Compound; Case; Method; Remark; Result
amorphous Si4O5N2; reaction Si-N + HCl → Si-Cl + H-N of one molecule with one Si-N bond, at one 1.62 Å bond picked for a low transition state, with the attacked Si bonded to 4 N, and the leaving N to 2 Si at an angle of 142° to the bond; PBE0-D3(BJ) on r2SCAN+rVV10 geometries; "a learned potential made the glass; the attacked bond doesn't fully break"; "calculated supercell bandgap at the Γ point in the transition state 6.26 eV; calculated E_g (supercell, Γ, product state) 6.41 eV"
non-crystalline HfSiO₄; reaction Si-O + HBr → Si-Br + H-O of one molecule with one Si-O bond, Si–O scission at a site chosen as representative, 1.63 Å bond, target Si bound to 4 O, leaving-group O shared by 1 Si and 1 Hf with a bridging angle of 137°; r2SCAN+rVV10; "a learned potential made the glass; the molecule splits at another bond first"; calculated E_g (supercell, Γ, product state) 4.93 eV
non-crystalline ZnSnO₃; reaction Zn-O + HCl → Zn-Cl + H-O of one molecule with one Zn-O bond, one typical scissile bond of 2.1 Å, first coordination shell of the attacked Zn: 6 O, of the leaving O: 3 Zn, 1 Sn at 89°, 107° and 148° from the bond; r2SCAN+rVV10; "a learned potential made the glass; the molecule falls apart with no barrier"; calculated E_g (supercell, Γ, product state) 1.14 eV
amorphous Zn2SiO4; reaction Zn-O + NH3 → Zn-NH2 + H-O of one molecule with one Zn-O bond, at one 1.94 Å bond picked as typical, with the attacked Zn bonded to 4 O, and the leaving O to 1 Si and 2 Zn at angles of 106° and 113° to the bond; PBE0-D3(BJ) on r2SCAN+rVV10 geometries; "a learned potential made the glass; the attacked bond doesn't fully break"; "calculated supercell bandgap at the Γ point in the transition state 4.69 eV; calculated E_g (supercell, Γ, product state) 4.14 eV"
amorphous Hf2Si2O5N2; reaction Hf-O + H2 → Hf-H + H-O of one molecule with one Hf-O bond, at one 2.21 Å bond picked for a low transition state, with the attacked Hf bonded to 6 O, and the leaving O to 3 Hf at angles of 99° and 137° to the bond; r2SCAN+rVV10; a learned potential made the glass; "calculated E_g (Γ point, unreacted cell without the molecule) 3.14 eV; calculated Γ-point band gap of the supercell in the pre-reaction complex 3.21 eV"
non-crystalline InGaZnO₄; reaction In-O + H2 → In-H + H-O of one molecule with one In-O bond, one representative site: d(In–O) = 2.26 Å, attacked In neighbors 6 O, leaving O neighbors 2 Zn + 2 In, ∠In–O–X = 90°, 99°, 132° from this bond; PBE0-D3(BJ) on r2SCAN+rVV10 geometries; a learned potential made the glass; "calculated E_g (Γ point, unreacted cell without the molecule) 3.42 eV; calculated Γ-point band gap of the supercell in the pre-reaction complex 3.50 eV"
hydrogenated amorphous silicon carbide (a-SiC:H, 42 at.% H, Si₄₀C₄₄H₆₀ cell); reaction Si-CH3 + H2S → Si-SH + CH4 of one molecule with one Si-CH3 bond, one representative site: d(Si–C) = 1.89 Å, attacked Si neighbors 4 C, leaving C neighbors 3 H + 1 Si, ∠Si–C–X = 111°, 111°, 112° from this bond; PBE0-D3(BJ) on r2SCAN+rVV10 geometries; the glass is a bond-switching model; "calculated E_g (Γ point, unreacted cell without the molecule) 4.67 eV; calculated Γ-point band gap of the supercell in the pre-reaction complex 4.69 eV; calculated supercell bandgap at the Γ point in the transition state 3.92 eV; calculated E_g (supercell, Γ, product state) 4.66 eV"
amorphous SiOCN with 11 at.% H (Si₄₀O₄₀N₁₈C₁₀H₁₄ model); reaction Si-N + HBr → Si-Br + H-N of one molecule with one Si-N bond, at one Si–N bond (1.69 Å) chosen for its low-lying transition state, where the attacked Si has 2 O and 2 N neighbors and the leaving N has 1 H and 2 Si, at 117° and 135° to the bond; PBE0-D3(BJ) on r2SCAN+rVV10 geometries; "the glass is a bond-switching model; the attacked bond doesn't fully break"; calculated E_g (supercell, Γ, product state) 6.25 eV
amorphous SiO₂ (OH/Si = 1/6, modeled as Si₃₆O₇₅H₆); reaction Si-O + CH3OH → Si-OCH3 + H-O of one molecule with one Si-O bond, for one 1.63 Å Si–O bond chosen for its low-energy transition state, attacked Si coordinated by 4 O, leaving O by 2 Si, Si–O–Si angle 136°; PBE0-D3(BJ) on r2SCAN+rVV10 geometries; the glass is a bond-switching model; "calculated E_g (Γ point, unreacted cell without the molecule) 8.26 eV; calculated Γ-point band gap of the supercell in the pre-reaction complex 7.89 eV; calculated supercell bandgap at the Γ point in the transition state 8.07 eV; calculated E_g (supercell, Γ, product state) 7.35 eV"
amorphous Ga2O3; reaction Ga-O + H2 → Ga-H + H-O of one molecule with one Ga-O bond, at one 1.92 Å bond picked as typical, with the attacked Ga bonded to 5 O, and the leaving O to 3 Ga at angles of 113° and 115° to the bond; PBE0-D3(BJ) on r2SCAN+rVV10 geometries; "a learned potential made the glass; reducing the cations instead may be far more favourable; a higher saddle may lie on the way"; calculated supercell bandgap at the Γ point in the transition state 4.21 eV
non-crystalline Y₂Si₂O₇; reaction Si-O + NH3 → Si-NH2 + H-O of one molecule with one Si-O bond, one site selected for a low-lying product, d(Si–O) = 1.65 Å, attacked Si with 4 O neighbors, leaving O with 1 Si and 2 Y, ∠ at O = 92° and 122° from this bond; PBE0-D3(BJ) on r2SCAN+rVV10 geometries; a learned potential made the glass; "calculated E_g (Γ point, unreacted cell without the molecule) 6.63 eV; calculated Γ-point band gap of the supercell in the pre-reaction complex 6.59 eV; calculated supercell bandgap at the Γ point in the transition state 6.65 eV; calculated E_g (supercell, Γ, product state) 6.70 eV"
non-crystalline LaAlO₃; reaction Al-O + H2S → Al-SH + H-O of one molecule with one Al-O bond, for a representative 1.76 Å bond between the Al under attack (bound to 4 O) and the leaving-group O (bound to 2 Al and 1 La, at 120° and 134° to the bond); r2SCAN+rVV10; "a learned potential made the glass; the molecule falls apart with no barrier; the attacked bond doesn't fully break"; calculated E_g (supercell, Γ, product state) 3.85 eV